Simulation summary

DFT (r2SCAN) run on amorphous In-Ga-Zn-O (In:Ga:Zn = 5:1:6), O atom (bonded to 4 Zn; 2.61 Å from the defect) at an O vacancy (charge +2; the missing O was bonded to 1 In, 1 Ga and 2 Zn; nearest metals Zn at 2.0 Å, Ga at 2.1 Å, In at 2.3 Å, Zn at 2.8 Å and Zn at 3.0 Å) (remark: not checked against measurements; a learned potential made the glass; without the cell's charged background, about 0.2 eV higher per unit of positive charge; with the core hole its sign may differ) finished: initial-state O 1s core-level shift (CLS) from the mean O binding energy in the defect-free film = 0.61 eV, defect-induced initial-state shift in the O 1s binding energy of the same atom = 0.78 eV